Calculated properties

r2SCAN run on CaHgTi2O6 (I-42m) finished: mass density = 6.36 g/cm³, decomposition energy ΔE_d (compound minus competing phases) = 67 meV per atom, E_coh per atom = 5.64 eV/atom
r2SCAN+U run on CaCuPt2O6 (C2/m) finished: mass density = 8.84 g/cm³, decomposition energy ΔE_d (compound minus competing phases) = 16 meV per atom